First-principles data

When a free-standing 0.46 nm thick (111) film of TiAl (P4/mmm) (indices of the four-atom cell, 2 atomic layers) is calculated with r2SCAN (remark: this method missed its lab check on elements' work functions; magnetic here, unlike the bulk, perhaps spuriously), the work function Φ is 4.22 eV. We ran r2SCAN+rVV10//rev-vdW-DF2 on the reaction SiHBr2* → SiHBr* + Br* on Si-terminated ZrSi2(021) (axes c < a < b) (remark: the same calculation in rev-vdW-DF2 missed its lab check) and found that its intrinsic activation energy of the surface step, from the adsorbed reactant is 0.52 eV. We ran LDA on perovskite CaTiO3 with 1 Al and 1 Ta both substituting for Ti per 8 formula units (lowest arrangement found, stress-free, space group P-1, pseudocubic axes a ≤ b ≤ c, single domain at 0 K and fixed strain) (remark: the same calculation in r2SCAN+rVV10 missed its lab check; functionals disagree over twofold along one direction; r2SCAN+rVV10 overestimates undoped CaTiO3's permittivity) and found that its smallest principal value of the zero-frequency dielectric tensor is 89.2, its intermediate principal static relative permittivity is 114 and its max. principal static k-value is 127. When the reaction Si2H6(g) → Si2H5* + H* (dissociative adsorption) at two neighbouring atoms of a step's edge (bare Si and bare Si) on otherwise H-covered Si(001)-2×1 with unrebonded SB steps (4.73 nm² cell) is calculated with r2SCAN+rVV10 (remark: not checked against measurements), the adsorption energy before reaction (negative if bound) is -0.38 eV and the reaction energy relative to the separated reactants is -2.46 eV.